Computed values

At the rev-vdW-DF2 level, Cl1 Ga1 In1 Sb1 (P3m1, No. 156) (P = 3 GPa) shows a lattice parameter along the a axis of 3.332 angstrom, a cell parameter along the c axis of 19.74 angstrom, a density ρ of 5.982 g/cm³, a mean nearest-neighbour distance of 2.822 angstrom, a minimum first-shell distance around Cl of 2.628 angstrom and a maximum distance from Cl to its first-shell neighbors of 2.927 angstrom. According to PBEsol, As5 Ga3 In2 (R3m, No. 160) ((0001) in-plane biaxial strain of +1.5%) has a lattice parameter along the a axis of 4.185 angstrom, a cell parameter along the c axis of 50.25 angstrom, a density ρ of 5.317 g/cm³, a mean nearest-neighbour distance of 2.495 angstrom, a minimum first-shell distance around In of 2.596 angstrom and a maximum distance from In to its first-shell neighbors of 2.634 angstrom.